## SnBiSb2 (R3m)
r2SCAN results
net magnetization: 0.00 Bohr magnetons per atom

## HgIn4S6 (C2/m)
Meep, on r²SCAN+rVV10 results
image contrast of the mask's dense lines: 95.1 %
mask-induced best-focus difference between two pitches: 7.7 nm

## RbBa3Ca12Nb16O48 (Pmmm)
r2SCAN results
minimum ħω_p over polarizations: 4.10 eV
ω_p,mid/ω_p,max (principal values): 0.99
integrated solar absorptance A_sol of an optically flat surface: 41 %
light transmittance τ_v of a layer of thickness 10 nm under daylight illumination: 98 %
plasmonic FOM (−Re ε/Im ε) at 633 nm: 1.99
optical reflectivity at a wavelength of 633 nm: 63 %

## Cu2TaNbO6 (C2/m)
Meep, on r²SCAN+U with the gap of HSE06 results
wire-grid PER at 193 nm: 54.5 dB
wire-grid polarizer transmittance at 193 nm: 27 %